Computed values

compound  case  method  remark  result
slab of Pca2_1 Hf0.5Zr0.5O2(111) in contact on both sides with the (111) surface of short-circuited iridium electrodes  6 cation planes thick, ordered alloy, fcc Ir strained to fit the film, abrupt single-domain model, polarization counted from cubic fluorite, with 1/2 N added for each outermost cation at its top interface  RPBE on r2SCAN+rVV10 geometries  not checked against measurements  up-minus-down polarization difference in n-type SBH, averaged over both electrodes -0.32 eV; energy per unit area for upward polarization relative to downward 0.07 J/m²
MFM capacitor at V = 0 (film: Pca21 Hf0.5Zr0.5O2 (001), both electrodes: TiN (111) with Ti termination)  8 cation planes thick, ordered alloy, rock-salt TiN strained to fit the film, abrupt single-domain model, polarization counted from cubic fluorite, with W in place of the metal of the electrode's first plane at its top interface  LDA on r2SCAN+rVV10 geometries  not checked against measurements  up-minus-down polarization difference in n-type SBH, averaged over both electrodes 0.37 eV; energy per unit area for upward polarization relative to downward -1.13 J/m²
ferroelectric Pca2_1 HfO2(001) film sandwiched between Mo(110) electrodes under short-circuit conditions  8 cation planes thick, bcc Mo strained to fit the film, abrupt single-domain model, polarization counted from cubic fluorite, with 1/2 O removed and 1/2 N added for each outermost cation at its top interface  LDA on r2SCAN+rVV10 geometries  not checked against measurements  up-minus-down polarization difference in n-type SBH, averaged over both electrodes -0.51 eV; energy per unit area for upward polarization relative to downward -0.02 J/m²
a shorted capacitor of polar (Pca21) Hf0.5Zr0.5O2 (111) between Pt(111) electrodes  6 cation planes thick, ordered alloy, fcc Pt strained to fit the film, abrupt single-domain model, polarization counted from cubic fluorite, with 1/2 O removed and 1/2 N added for each outermost cation at its top interface  PBEsol on r2SCAN+rVV10 geometries  not checked against measurements; an electrode reconstructed  up-minus-down polarization difference in n-type SBH, averaged over both electrodes 0.09 eV